Crystal  Space group  Method  Remark  ΔE_mix vs. P-3m1 Sr3FeSn2O9 and P-3m1 Ba3FeSn2O9 [meV atom⁻¹]
BaSr2FeSn2O9  P-3m1  MS-PBEl  doubtful: it includes the strain energy of another functional's geometry  8.713